First-principles data

Co [#194], [1̄21̄0] step (for a miscut toward (0001)) on the (101̄1) surface, unreconstructed, terrace ending in a close pair of planes, one layer high, from the vicinal (10-12) surface with terraces 5.5 Å wide, lowest-energy edge termination in PBEsol, whose least coordinated atom is Co with 7 neighbours; PBEsol; step relaxation energy per period (unrelaxed minus relaxed): 43 meV; broken-bond count per step-edge repeat length (terrace contribution subtracted, neighbour cut-off 2.92 Å): 1.44; period along the step edge: 2.45 Å; step height: 1.87 Å
TiN [#225], close-packed ledge of type B (triangular microfacet) on the (111) surface, Ti-terminated,, unreconstructed, one layer high, from the vicinal (331) surface with terraces 6.0 Å wide, lowest-energy edge termination in PBEsol at midway chemical potentials, whose least coordinated atom is Ti with 3 neighbours, with 0.67 more N atoms per period than the crystal and its terraces would have; PBEsol; step relaxation energy per period (unrelaxed minus relaxed): 314 meV; broken-bond count per step-edge repeat length (terrace contribution subtracted, neighbour cut-off 2.53 Å): 0.00; period along the step edge: 2.98 Å; step height: 2.43 Å